Simulation summary

| formula | symmetry | system | method | result |
|---|---|---|---|---|
| Pt<sub>3</sub>S<sub>4</sub>Se<sub>2</sub> | P-3m1, #164 | +3% biaxial strain in the (0001) plane, other dimensions held | rVV10 | average nearest-neighbor distance ⟨d<sub>NN</sub>⟩ 2.504 Å; minimum first-shell distance around S 2.482 Å; longest S–neighbour distance in the first coordination sphere 2.495 Å |
| GaAl2 | P-3m1 | +4.5% shear strain between [1-100] and [0001] | DFT-PBEsol | average nearest-neighbor distance ⟨d<sub>NN</sub>⟩ 2.838 Å; minimum first-shell distance around Ga 2.842 Å; longest Ga–neighbour distance in the first coordination sphere 3.348 Å |